First-principles data

Task: estimate the r²SCAN result for AuHf4N2S (P-6m2).
Answer: quadrupole coupling size (S) 8.36 MHz and highest NQR line (S) 4.18 MHz